Computed values

Formula	Symmetry	System	Theory	Remark	Result
W2SSe3	P-6m2	-	r²SCAN+D3(BJ)	-	lattice parameter a 3.264 angstrom; unit-cell parameter c 25.82 angstrom; volumetric mass density 8.873 g/cm³; mean distance to the closest neighbouring atom 2.500 angstrom
Rb2V2O5F2	C2/c	-	PBE+U	-	lattice parameter a 14.03 angstrom; lattice constant b 8.051 angstrom; unit-cell parameter c 7.836 angstrom; cell angle beta (conventional cell) 90.20 °
In2AlGaO6	Cm	+4.5% biaxial strain in the (100) plane	DFT-PBEsol	-	lattice parameter a 11.96 angstrom; lattice constant b 3.311 angstrom; unit-cell parameter c 6.242 angstrom; volumetric mass density 5.791 g/cm³; mean distance to the closest neighbouring atom 1.929 angstrom; minimum first-shell distance around Ga 1.908 angstrom
CrZrCN	R3m	-1% biaxial strain in the (0001) plane	DFT-PBEsol	not the ground state	lattice parameter a 3.111 angstrom; unit-cell parameter c 14.69 angstrom; volumetric mass density 6.847 g/cm³; mean distance to the closest neighbouring atom 2.124 angstrom; minimum first-shell distance around C 2.063 angstrom; distance from C to its farthest first-shell neighbor 2.274 angstrom